Within RPBE, ZrHfO4 (I-4m2) is found to have a mean atomic volume of 14.7 Å^3/atom.